CoLaGe3 [I4mm], r2SCAN structure / r2SCAN + Boltzmann transport with a constant relaxation time (remark: this method missed its lab check on Hall coefficients for a constant mean free path) / ordinary low-field Hall coefficient RH for B ∥ a at 295 K (negative for electrons): 2.46 ×10⁻¹⁰ m³/C / ordinary weak-field Hall coefficient at 295 K with the field along the c axis (negative for electron-like carriers): 2.74 ×10⁻¹⁰ m³/C / directional mean of the ordinary Hall coefficient for ωcτ ≪ 1 at 295 K (RH < 0 for electrons): 2.55 ×10⁻¹⁰ m³/C
TlNa2 [C2221], r2SCAN structure, axes a < c < b / HSE06 + Boltzmann transport with a constant relaxation time (remark: the same calculation in r2SCAN missed its lab check on Hall coefficients for a constant mean free path; its Fermi surface is small, so slight doping could change this greatly) / ordinary low-field Hall coefficient RH for B ∥ a at 295 K (negative for electrons): -56.2 ×10⁻¹⁰ m³/C / normal Hall coefficient at 295 K (low field along b, negative for n-type conduction): -163 ×10⁻¹⁰ m³/C / ordinary weak-field Hall coefficient at 295 K with the field along the c axis (negative for electron-like carriers): -208 ×10⁻¹⁰ m³/C / directional mean of the ordinary Hall coefficient for ωcτ ≪ 1 at 295 K (RH < 0 for electrons): -142 ×10⁻¹⁰ m³/C
NbInS2 [P-6m2], r2SCAN structure / r2SCAN+SOC + Boltzmann transport with a constant mean free path (remark: the same calculation in r2SCAN missed its lab check) / ordinary low-field Hall coefficient RH for B ∥ a at 295 K (negative for electrons): 1.40 ×10⁻¹⁰ m³/C / ordinary weak-field Hall coefficient at 295 K with the field along the c axis (negative for electron-like carriers): 2.27 ×10⁻¹⁰ m³/C / directional mean of the ordinary Hall coefficient for ωcτ ≪ 1 at 295 K (RH < 0 for electrons): 1.69 ×10⁻¹⁰ m³/C
L12 ZrRh3 [Pm-3m], r2SCAN structure / r2SCAN+SOC + Boltzmann transport with a constant relaxation time (remark: the same calculation in r2SCAN missed its lab check on Hall coefficients for a constant mean free path) / ordinary Hall coefficient for ωcτ ≪ 1 at 295 K (RH < 0 for electrons): 1.85 ×10⁻¹⁰ m³/C
Rh3P2 [P-4m2], r2SCAN structure / LAK + Boltzmann transport with a constant mean free path (remark: the same calculation in r2SCAN missed its lab check; the lattice has imaginary phonons at 295 K in one or more functionals) / ordinary low-field Hall coefficient RH for B ∥ a at 295 K (negative for electrons): 1.36 ×10⁻¹⁰ m³/C / ordinary weak-field Hall coefficient at 295 K with the field along the c axis (negative for electron-like carriers): -0.386 ×10⁻¹⁰ m³/C / directional mean of the ordinary Hall coefficient for ωcτ ≪ 1 at 295 K (RH < 0 for electrons): 0.775 ×10⁻¹⁰ m³/C
ZrPdGe [Pnma], r2SCAN structure, axes b < a < c / PBEsol + Boltzmann transport with a constant relaxation time (remark: the same calculation in r2SCAN missed its lab check on Hall coefficients for a constant mean free path; its Fermi surface is small, so slight doping could change this greatly) / ordinary low-field Hall coefficient RH for B ∥ a at 295 K (negative for electrons): -215 ×10⁻¹⁰ m³/C / normal Hall coefficient at 295 K (low field along b, negative for n-type conduction): 73.3 ×10⁻¹⁰ m³/C / ordinary weak-field Hall coefficient at 295 K with the field along the c axis (negative for electron-like carriers): 56.1 ×10⁻¹⁰ m³/C / directional mean of the ordinary Hall coefficient for ωcτ ≪ 1 at 295 K (RH < 0 for electrons): -28.5 ×10⁻¹⁰ m³/C
γ-CuTi-type AgZr / RPBE + Boltzmann transport with electron-phonon scattering (remark: the same calculation in r2SCAN missed its lab check on Hall coefficients for a constant mean free path) / ordinary low-field Hall coefficient RH for B ∥ a at 295 K (negative for electrons): 2.31 ×10⁻¹⁰ m³/C / ordinary weak-field Hall coefficient at 295 K with the field along the c axis (negative for electron-like carriers): 0.550 ×10⁻¹⁰ m³/C / directional mean of the ordinary Hall coefficient for ωcτ ≪ 1 at 295 K (RH < 0 for electrons): 1.73 ×10⁻¹⁰ m³/C / 295 K Hall mobility calculated from directional means (phonon scattering only): 10 cm²/Vs
Pt5SiSb [P4/mmm], r2SCAN structure / HSE06 + Boltzmann transport with a constant mean free path (remark: the same calculation in r2SCAN missed its lab check) / ordinary low-field Hall coefficient RH for B ∥ a at 295 K (negative for electrons): -4.14 ×10⁻¹⁰ m³/C / ordinary weak-field Hall coefficient at 295 K with the field along the c axis (negative for electron-like carriers): -2.62 ×10⁻¹⁰ m³/C / directional mean of the ordinary Hall coefficient for ωcτ ≪ 1 at 295 K (RH < 0 for electrons): -3.63 ×10⁻¹⁰ m³/C
Pd3NaSi2 [Imm2], r2SCAN structure, axes c < a < b / PBEsol + Boltzmann transport with a constant relaxation time (remark: the same calculation in r2SCAN missed its lab check on Hall coefficients for a constant mean free path) / ordinary low-field Hall coefficient RH for B ∥ a at 295 K (negative for electrons): -0.805 ×10⁻¹⁰ m³/C / normal Hall coefficient at 295 K (low field along b, negative for n-type conduction): -11.3 ×10⁻¹⁰ m³/C / ordinary weak-field Hall coefficient at 295 K with the field along the c axis (negative for electron-like carriers): -8.86 ×10⁻¹⁰ m³/C / directional mean of the ordinary Hall coefficient for ωcτ ≪ 1 at 295 K (RH < 0 for electrons): -6.98 ×10⁻¹⁰ m³/C
Bi3Se4 [R-3m], r2SCAN structure / LAK + Boltzmann transport with a constant relaxation time (remark: the same calculation in r2SCAN missed its lab check on Hall coefficients for a constant mean free path; without dispersion, so weakly bound layers or chains may lie too far apart; so anisotropic that a polycrystal's value can lie far from the mean) / ordinary low-field Hall coefficient RH for B ∥ a at 295 K (negative for electrons): -17.8 ×10⁻¹⁰ m³/C / ordinary weak-field Hall coefficient at 295 K with the field along the c axis (negative for electron-like carriers): 10.4 ×10⁻¹⁰ m³/C / directional mean of the ordinary Hall coefficient for ωcτ ≪ 1 at 295 K (RH < 0 for electrons): -8.38 ×10⁻¹⁰ m³/C
Pd2PbBi [Cm], r2SCAN structure, axes c < a < b / LAK + Boltzmann transport with a constant mean free path (remark: the same calculation in r2SCAN missed its lab check; the mean Hall coefficient's sign depends on the scattering that is assumed) / directional mean of the ordinary Hall coefficient for ωcτ ≪ 1 at 295 K (RH < 0 for electrons): -0.746 ×10⁻¹⁰ m³/C
SnPt2Y [P63/mmc], r2SCAN structure / LAK + Boltzmann transport with a constant relaxation time (remark: the same calculation in r2SCAN missed its lab check on Hall coefficients for a constant mean free path; so anisotropic that a polycrystal's value can lie far from the mean) / ordinary low-field Hall coefficient RH for B ∥ a at 295 K (negative for electrons): 2.05 ×10⁻¹⁰ m³/C / ordinary weak-field Hall coefficient at 295 K with the field along the c axis (negative for electron-like carriers): 5.95 ×10⁻¹⁰ m³/C / directional mean of the ordinary Hall coefficient for ωcτ ≪ 1 at 295 K (RH < 0 for electrons): 3.35 ×10⁻¹⁰ m³/C